1. a Si dangling bond (backed by three C) near the interface of SiO2 on the polar faces of 4H-SiC, 0.8 Å into the 4H-SiC from interface 1, the Si face, (0001), of 4H-SiC against SiO2, total charge 0, reaction: Si-Cl + H2O → Si-OH + HCl: r2SCAN (remark: one path at one site in one model; an end point may not be fully relaxed; not checked against measurements) E_a (forward) 1.52 eV